With HSE12, we obtain for Pd2AlGa (P4/mmm) a density of states within about 0.2 eV of the Fermi energy of 0.238 states/eV per atom, an avg. Fermi velocity vF of 12.33 10⁵ m/s, a VRH shear modulus G of 47.88 GPa, a VRH Young's modulus of 131.0 GPa, a single-crystal elastic constant C11 of 247.7 GPa and a single-crystal elastic constant C12 of 99.20 GPa.
Calculations on Li2PdSb (F-43m) with PET-OMAD-S (machine-learned potential) yield a volume per atom of 15.6 Å³/atom.
Calculations on lithium aluminum ditelluride (LiAlTe2) (I4/mcm) with GW (G0W0@r2SCAN) yield a calculated minimum direct energy gap of 2.210 eV.
Calculations on CaPdCuGa2 (I-4m2) with PET-OMat-S (machine-learned potential) yield a volume per atom of 19.1 Å³/atom.
With DFT (r2SCAN), we obtain for Zr2PdAs3 (P-4m2) a lattice parameter a of 3.739 Å, a lattice parameter c of 8.112 Å, a mass density of 7.521 g/cm3, an average nearest-neighbor distance ⟨dNN⟩ of 2.721 Å and an average distance d_avg from Pd to the 8 nearest atoms of 2.774 Å.
With r2SCAN+D3(BJ)-ATM+SOC, we obtain for RbKAgRhH6 (P3m1) (remark: doubtful) a mh* (harmonic average over directions) of 1.532 m_0.
Calculations on SrVNO2 (P4mm) (on the lattice of SrNbNO2) with PET-OMAD-S (machine-learned potential) yield an ω_max(Γ) of the simulation cell of 1004 cm⁻¹.
With DFT (PBEsol), we obtain for BeCd3S4 (I-42m) (remark: doubtful) a κL,c(300 K) of 6.559 W/(m K).